Compound	Case	Method	Remark	Result
Si(110), with one H on each top Si atom	etch step (*Si)(*SiH)2SiH + HF(g) + HF(g) → (*Si)(*SiH)2SiF + HF(g) + H2(g) (HF replacing H, with a second HF as the proton's relay), 1.25 nm² cell	HSE06-D3(BJ)//r²SCAN+rVV10 with a ωB97M-V cluster correction	not checked against measurements	co-adsorption energy of the two reactant molecules (negative if bound) -0.43 eV; ΔE_rxn with reactants and products at infinite separation -0.93 eV; reaction energy before product desorption (relative to isolated reactants) -1.26 eV; ΔE_des for removal of both gas-phase products 0.32 eV
(101)-oriented α-cristobalite SiO₂ with 4.9 single surface silanol groups per square nanometer	etch step (*O)2HfF2 + HF(g) + H2O(g) → (*O)HfF3 + *OH + H2O(g) (HF breaking the Hf-O back bond, with H2O as the proton's relay; once the site has reacted with 1 HF; Hf in place of the reacting Si atom; the site also has a dative bond to *OH), lateral cell size: 1.63 nm²	rev-vdW-DF2//r²SCAN+rVV10	not checked against measurements	co-adsorption energy of the two reactant molecules (negative if bound) -1.48 eV; ΔE_rxn with reactants and products at infinite separation -0.49 eV; reaction energy before product desorption (relative to isolated reactants) -0.98 eV; desorption energy E_des of the volatile product 0.49 eV